We ran SG4 on Zn3Zr2Si (Pmm2) and found that its cell volume per atom is 16.3 Å³/atom.